{"compound": "NiAg", "space_group": "P4/mmm", "method": "revPBE", "remark": "doubtful: it includes the strain energy of another functional's geometry", "mixing energy relative to Ni and Ag in the Fm-3m structure [meV per atom]": 292.3}